First-principles data

GaPt$_6$Sc (space group P4/mmm); r2SCAN meta-GGA; ρλ product along the least favorable axis: 11.6 ×10⁻¹⁶ Ω m²
Zn$_2$Ni$_5$Ce$_2$ (space group R$\bar{3}$m); r2SCAN meta-GGA; abs. cross section per particle volume (small sphere in water, 400–700 nm): 14 μm²/μm³; abs. cross section per particle volume (small sphere in water, 700–1350 nm): 3.7 μm²/μm³
Ga$_2$Pd$_3$Sc (space group P6$_3$/mmc); r2SCAN meta-GGA; free-carrier plasma frequency: 4.86 eV; RMS Fermi velocity: 5.84 ×10⁵ m/s; interconnect figure of merit ρλ: 13.1 ×10⁻¹⁶ Ω m²; lowest plasma frequency ω$_p$: 3.52 eV; ħω_p (max): 5.40 eV; ρλ along the most favorable axis: 11.0 ×10⁻¹⁶ Ω m²
Ga$_2$Pd$_3$La (space group P6/mmm); r2SCAN meta-GGA; abs. cross section per particle volume (small sphere in water, 400–700 nm): 22 μm²/μm³; abs. cross section per particle volume (small sphere in water, 700–1350 nm): 5.3 μm²/μm³
Bi$_2$CaO$_5$ (space group C2/c); r2SCAN meta-GGA; mean Bader atomic volume of calcium: 12.4 Å³; mean Bader atomic volume of bismuth: 17.2 Å³; mean Bader atomic volume of oxygen: 17.6 Å³
PbAs$_2$Se$_4$ (space group R$\bar{3}$m); r2SCAN+rVV10; conduction-band effective mass: 0.17 m_0
Bi$_2$RhCoTi$_2$ (space group Pm); r2SCAN meta-GGA; conduction-band effective mass at 2° from the a axis: 1.7 m_0; b-axis electron effective mass: 2.3 m_0; electron effective mass m$_e$* at 2° from the (001) normal: 7.7 m_0
Pd$_4$CaSrGe$_2$ (space group P$\bar{6}$m2); r2SCAN meta-GGA; interband ε$_2$ at 3 eV: 5.0; interband ε$_2$ at 5 eV: 5.7